Computed values

HSE predicts that PtSnSe(100) surface in Pca2_1 (6.3 Å thick) has an IP of 4.68 eV. HISS+SOC gives ordered GeS0.4Se0.4Te0.2(010) surface in Cm (7.8 Å thick) an IP of 5.28 eV. HISS gives Sc substituting for La in a sheet of LaTlI (1 of 8 replaced) (remark: doubtful) an IP of 4.23 eV. r2SCAN+D3(BJ)-ATM gives Sr2Sn3O8(110) surface in C2/m (16.7 Å thick) an IP of 5.70 eV. GGA-PBEsol gives CsPb2F5(100) surface in I4/mmm (4.7 Å thick) (remark: doubtful: the cells may differ in a second way, such as a distortion that only some of them made, so their differences needn't come from the stated change) an IP of 5.92 eV. r²SCAN gives AcZn2VN4(100) surface in I-42m (8.0 Å thick) an IP of 5.18 eV. GGA-PBEsol predicts that GaTaO4(001) surface in C2/m (12.8 Å thick) has an IP of 6.96 eV. HSE gives a neutral Hf vacancy (site 2 of 3) in a sheet of ordered Hf0.75Ti0.25S1.25Se0.75 (periodic cell with 36 atoms) (remark: doubtful) an IP of 6.29 eV.